Calculated properties

tetragonal RbMnAs (P4/nmm) was studied in r2SCAN+rVV10, where its root-mean-square displacement of Rb along one axis at 0 K equals 0.051 Å, its root-mean-square displacement of Mn along one axis at 0 K equals 0.048 Å and its root-mean-square displacement of As along one axis at 0 K equals 0.044 Å. tetragonal Ti5GeSb2 (I4/mcm) was studied in DFT (r2SCAN), where its root-mean-square displacement of Ti along one axis at 0 K equals 0.043 Å, its root-mean-square displacement of Ge along one axis at 0 K equals 0.038 Å and its root-mean-square displacement of Sb along one axis at 0 K equals 0.034 Å. tetragonal Ba3GeS5 (I4/mcm) was studied in r2SCAN+rVV10, where its root-mean-square displacement of Ba along one axis at 0 K equals 0.041 Å, its root-mean-square displacement of Ge along one axis at 0 K equals 0.040 Å and its root-mean-square displacement of S along one axis at 0 K equals 0.060 Å. CuScOTe (P4/nmm) was studied in DFT (r2SCAN), where its root-mean-square displacement of Cu along one axis at 0 K equals 0.053 Å, its root-mean-square displacement of Sc along one axis at 0 K equals 0.046 Å, its root-mean-square displacement of O along one axis at 0 K equals 0.055 Å and its root-mean-square displacement of Te along one axis at 0 K equals 0.040 Å. monoclinic PtGe2Te2S2 (C2/m) was studied in r2SCAN+rVV10, where its root-mean-square displacement of Pt along one axis at 0 K equals 0.030 Å, its root-mean-square displacement of Ge along one axis at 0 K equals 0.042 Å, its root-mean-square displacement of Te along one axis at 0 K equals 0.036 Å and its root-mean-square displacement of S along one axis at 0 K equals 0.056 Å. Within DFT (r2SCAN), tetragonal ordered BeSn0.5Si0.5As2 (I-4) is found to have a root-mean-square displacement of Be along one axis at 0 K of 0.068 Å, a root-mean-square displacement of Sn along one axis at 0 K of 0.036 Å, a root-mean-square displacement of Si along one axis at 0 K of 0.047 Å and a root-mean-square displacement of As along one axis at 0 K of 0.040 Å. Within DFT (r2SCAN), cubic Ti8ON7 (Fm-3m) is found to have a root-mean-square displacement of Ti along one axis at 0 K of 0.038 Å, a root-mean-square displacement of O along one axis at 0 K of 0.053 Å and a root-mean-square displacement of N along one axis at 0 K of 0.049 Å. triclinic Na2BSO4F3 (P-1) was studied in DFT (r2SCAN), where its root-mean-square displacement of Na along one axis at 0 K equals 0.071 Å, its root-mean-square displacement of B along one axis at 0 K equals 0.058 Å, its root-mean-square displacement of S along one axis at 0 K equals 0.046 Å, its root-mean-square displacement of O along one axis at 0 K equals 0.065 Å and its root-mean-square displacement of F along one axis at 0 K equals 0.069 Å. Cu2BeGeTe4 (I-4) was studied in r2SCAN+rVV10, where its root-mean-square displacement of Cu along one axis at 0 K equals 0.050 Å, its root-mean-square displacement of Be along one axis at 0 K equals 0.071 Å, its root-mean-square displacement of Ge along one axis at 0 K equals 0.042 Å and its root-mean-square displacement of Te along one axis at 0 K equals 0.038 Å. tetragonal Cs2MoBrCl5 (I4mm) was studied in r2SCAN+U+rVV10, where its root-mean-square displacement of Cs along one axis at 0 K equals 0.050 Å, its root-mean-square displacement of Mo along one axis at 0 K equals 0.043 Å, its root-mean-square displacement of Br along one axis at 0 K equals 0.051 Å and its root-mean-square displacement of Cl along one axis at 0 K equals 0.064 Å. trigonal CaAl2Si2O8 (P-3c1) was studied in DFT (r2SCAN), where its root-mean-square displacement of Ca along one axis at 0 K equals 0.049 Å, its root-mean-square displacement of Al along one axis at 0 K equals 0.044 Å, its root-mean-square displacement of Si along one axis at 0 K equals 0.041 Å and its root-mean-square displacement of O along one axis at 0 K equals 0.057 Å. orthorhombic AgCuVO4 (Pnma) was studied in DFT (r2SCAN), where its root-mean-square displacement of Ag along one axis at 0 K equals 0.045 Å, its root-mean-square displacement of Cu along one axis at 0 K equals 0.045 Å, its root-mean-square displacement of V along one axis at 0 K equals 0.040 Å and its root-mean-square displacement of O along one axis at 0 K equals 0.063 Å.